## orthorhombic Ge1 Hf2 Se8 Zr1 (Cmmm, #65)
GGA-PBEsol results
density of states within about 0.4 eV of the Fermi level: 0.432 states/eV per atom

## trigonal Mo2 Se8 Sn1 (P-3m1, #164)
HSE06+D3(BJ) results
calculated band gap: 0.00 eV

## monoclinic C16H28N2S2Zn (C2, #5)
rVV10 results
calculated band gap: 2.04 eV

## monoclinic Br3 Co1 (C2/m, #12)
r2SCAN+rVV10 results
volume: 24.1 Å³/atom